First-principles data

Task: estimate the HSE06 hybrid DFT result for tetragonal Ag2HgGeTe4 (I-42m, tetragonal) (temperature: 300).
Answer: share of the heat-carrying phonons' scattering that is by four-phonon collisions at 300 K by the Boltzmann equation in HSE06 28.6 % and free path beyond which half of the heat is carried at 300 K by the Boltzmann equation in HSE06 56.0 nm

Q: What does r2SCAN meta-GGA give for rhombohedral LaCeN2 (R-3m, rhombohedral) (remark: the magnetic order is undecided)?
A: The largest atomic moment is 0.47 μB, the magnetisation is 0.00 T, the size of the spin polarisation at Fermi level is 0.00 % and the lead of parallel spins over the best other order is -2 meV per magnetic atom.

Task: estimate the HSE06 hybrid DFT result for ErVO4 (I41/amd) (remark: 4f levels left out).
Answer: computed least direct gap 4.58 eV

Task: estimate the r2SCAN meta-GGA result for RuB (P-6m2).
Answer: formation energy -0.4 eV/atom

Task: estimate the r2SCAN+U result for monoclinic NiTi2O2(PO4)2 (P2_1/c, monoclinic) (remark: the magnetic order is undecided).
Answer: magnetic moment 0.1 μB/atom

Q: What does r2SCAN meta-GGA give for the (1-10) surface of triclinic PbBiVO5 (P-1, triclinic)?
A: The surface energy is 0.3 J/m2.

Q: What does r2SCANh give for holmium orthoaluminate perovskite (remark: 4f levels left out)?
A: The computed least direct gap is 7.51 eV.

Q: What does r2SCAN+rVV10 with independent particles and HSE06's gap, at long wavelengths give for monoclinic CsTeSe3 (P2_1/c, monoclinic)?
A: The long-wave birefringence by independent particles is 0.634 and the long-wave refractive index by independent particles is 2.96.

Task: estimate the r2SCAN meta-GGA result for trigonal LiSrVF6 (P-31c, trigonal).
Answer: density 3.53 g/cm³, energy above competing phases 10 meV/atom and cohesive energy 5.07 eV/atom

Task: estimate the r2SCAN meta-GGA result for orthorhombic ZrPd2Cu (Pmmn, orthorhombic).
Answer: shear modulus 58 GPa and Young's modulus 157 GPa

Task: estimate the r2SCAN, from the Fermi surface result for cubic Ti3Pt (Pm-3n, cubic).
Answer: mean plasma frequency 3.15 eV

Q: What does r2SCAN+U give for Zn5O2(AsO4)2 (P-1)?
A: The volume is 12 Å³/atom.

Task: estimate the Meep, on r2SCAN+rVV10 result for cubic LiPrIn2 (Fm-3m, cubic).
Answer: contrast of the mask's dense lines 94.8 % and mask's difference in best focus between two pitches 14.4 nm

Task: estimate the r2SCANh result for monoclinic SrTi5O11 (P2_1/c, monoclinic).
Answer: computed least direct gap 4.03 eV, computed band gap with spin-orbit coupling 4.03 eV, density 4.25 g/cm³ and energy above competing phases 9 meV/atom

Task: estimate the r2SCAN+rVV10 result for monoclinic Hg2ZnTe3 (Cc, monoclinic).
Answer: density 7.28 g/cm³, energy above competing phases 5 meV/atom and cohesive energy 2.06 eV/atom

Q: What does a learned potential, harmonic, on a structure that the potential relaxed and DFT didn't give for tetragonal Y5Mg4Ru4 (I4/m, tetragonal) (element: Ru)?
A: The lowest optical phonon at Γ (negative if imaginary) by a learned potential is 73 cm⁻¹, the highest phonon at Γ without the LO shift by a learned potential is 288 cm⁻¹, the lowest phonon among the waves that double the cell (negative if imaginary) by a learned potential is 40 cm⁻¹, the most imaginary phonon (negative, or 0 if there is none) by a learned potential is 0 cm⁻¹, the top of the phonon spectrum by a learned potential is 290 cm⁻¹ and the mean phonon frequency by a learned potential is 154 cm⁻¹.

Q: What does r2SCAN meta-GGA give for TcFe5 (P-3m1)?
A: The magnetic moment is 0.0 μB/atom.

Task: estimate the r2SCAN meta-GGA result for orthorhombic BaPdAs2 (Cmcm, orthorhombic).
Answer: volume 24 Å³/atom

Q: What does rev-vdW-DF2 give for hexagonal Te2Se (P6_3mc, hexagonal)?
A: The magnetic moment is 0.0 μB/atom.

Task: estimate the r2SCAN+rVV10 result for orthorhombic La7GeP5 (Cmcm, orthorhombic) (remark: the magnetic order is undecided).
Answer: largest atomic moment 0.09 μB, magnetisation 0.02 T and size of the spin polarisation at Fermi level 1 %

Task: estimate the Boltzmann equation in r2SCAN result for orthorhombic calcium ethanedioate (Pmna, orthorhombic).
Answer: mean width of the phonons, as a share of their frequency, at 300 K by the Boltzmann equation in r2SCAN 9.20 %

Q: What does Boltzmann equation in r2SCAN+U give for spinel CoFe2O4 (Fd-3m) (temperature: 300)?
A: The mean width of the phonons, as a share of their frequency, at 300 K by the Boltzmann equation in r2SCAN+U is 1.68 % and the share of the lattice thermal conductivity that is tunnelling between modes at 300 K by the Boltzmann equation in r2SCAN+U is 2.55 %.

Q: What does r2SCAN meta-GGA give for orthorhombic MgCoZn (Imma, orthorhombic)?
A: The largest atomic moment is 1.53 μB, the magnetisation is 0.00 T, the size of the spin polarisation at Fermi level is 0.00 % and the lead of parallel spins over the best other order is -5 meV per magnetic atom.

Q: What does HSEsol give for orthorhombic sodium sulfocyanate (Pnma, orthorhombic)?
A: The magnetic moment is 0.0 μB/atom.

Q: What does HSE06 hybrid DFT give for orthorhombic distrontium germanide (Pnma, orthorhombic)?
A: The formation energy is -0.6 eV/atom.

Task: estimate the r2SCAN meta-GGA result for rhombohedral CaZrAs2 (R-3m, rhombohedral).
Answer: shear modulus 52 GPa and Young's modulus 127 GPa

Task: estimate the r2SCANh result for triclinic Tl2Te3O7 (P-1, triclinic).
Answer: electronic permittivity 4.45, lowest optical vibration at Γ 24 cm⁻¹ and highest vibration at Γ, with the longitudinal shift 796 cm⁻¹

Task: estimate the r2SCAN+rVV10 result for cubic CaLa2Se4 (Fd-3m, cubic).
Answer: volume 34 Å³/atom

Q: What does r2SCAN+rVV10 give for tetragonal AgHg2GaS4 (I-42m, tetragonal)?
A: The bulk modulus is 66 GPa.

Task: estimate the r2SCAN+rVV10 result for tetragonal Cd4BeS5 (I-4, tetragonal).
Answer: volume 22 Å³/atom

Task: estimate the r2SCAN meta-GGA result for cubic Zr4Rh7Ge6 (Im-3m, cubic).
Answer: product of λ and the phonons' mean square energy in r2SCAN, with any correction for spin-orbit coupling 129 meV² and logarithmic mean energy of the phonons that couple 17.0 meV

Q: What does r2SCAN meta-GGA give for trigonal barium niobium gallium silicate (P321, trigonal)?
A: The formation energy is -2.9 eV/atom.